DFT results

PET-MAD-S 1.6 (machine-learned potential) run on B2 PdZn in Pm-3m (remark: without LO-TO splitting) finished: highest phonon wavenumber at q = 0 (without LO–TO splitting) = 190 cm^-1
DFT (PBEsol) run on L12 ScAl3 in Pm-3m, no. 221 finished: volume = 16.9 A^3/atom
DFT (PBEsol) run on α-quartz SiO2 in P3221, at 3 GPa finished: lowest zone-center optical phonon frequency (negative if imaginary) = 134.7 cm^-1, average ε_∞ = 2.592, isotropically averaged refractive index n(λ → ∞) = 1.610, optical anisotropy Δn (n_e − n_o) = 0.012; vs lab value: SiO2 (quartz, P3121) at ambient pressure: refractive index = 1.553 (at 589.3 nm, 293 K), size of the birefringence = 0.009 (approximate value); SiO2 (α-quartz, P3121) at ambient pressure: electronic permittivity = 2.4
DFT (PBE) run on Ta2O5 in Pmmn, no. 59 (remark: doubtful: it includes the strain energy of another functional's geometry) finished: ΔH_f = -2.82 eV/atom; vs lab value: Ta2O5 (phase not stated): formation enthalpy = -2099.6 kJ/mol
SCAN run on NaP in P4/mmm, no. 123 finished: ΔH_f = -0.14 eV/atom
MACE-MPA-0 (machine-learned potential) run on AlB4N5 in R3m, no. 160 finished: ΔH_f = -1.03 eV/atom
DFT (PBEsol) run on AgSbS2 in Pmmm, no. 47, (001) biaxial strain, ε_∥ = +2.4%, ε_⊥ = 0 finished: theoretical VBM–CBM gap = 0.00 eV; vs lab value: unstrained AgSbS2 (phase not stated): band gap = 1.73 eV
DFT (PBE) run on ordered Zr0.5Ti0.5N in P4/mmm, no. 123 finished: volume = 11.0 A^3/atom